First-principles data

4H-Ge (P63/mmc), +4.5% shear strain between [11-20] and [1-100] by SevenNet-l3i5 (machine-learned potential) => energy relative to the unstrained structure 3.978 meV per atom, σ_shear 1.185 GPa
DySnO (P4/nmm) by hybrid DFT (HSE06) (remark: not the ground state) => near-Fermi-level density of states (DOS, window half-width ≈ 0.2 eV) 0.166 states/eV per atom, degree of spin polarisation around E_F -2.15 %, max. atomic spin moment m_s 4.934 μB
Mn2Pt2Ni7 (C2/m) by DFT (r2SCAN) => near-Fermi-level density of states (DOS, window half-width ≈ 0.4 eV) 0.796 states/eV per atom, degree of spin polarisation around E_F -51.97 %, max. atomic spin moment m_s 3.614 μB
Pb5CdTe6 (P-3m1), at 2 GPa by hybrid DFT (HSE06) => atomic volume 32.0 Å³/atom